With transition-state theory with Eckart tunneling on PW6B95-D3(BJ)//ωB97X-D3(BJ), we obtain for the gas-phase ligand exchange MoOCl3 + BH3 → MoH(O)Cl2 + BH2Cl (remark: not checked against measurements; in ωB97M-V at 300 °C it's limited by collisions, so only an upper bound; overstated, as the saddle lies below the reactants) a log10 of the bimolecular rate constant in cm³/(molecule·s) at 100 °C (high-pressure limit) of -9.2, a log10 of the bimolecular rate constant in cm³/(molecule·s) at 200 °C (high-pressure limit) of -9.2, a log10 of the bimolecular rate constant in cm³/(molecule·s) at 300 °C (high-pressure limit) of -9.2 and a log10 of the bimolecular rate constant in cm³/(molecule·s) at 400 °C (high-pressure limit) of -9.4.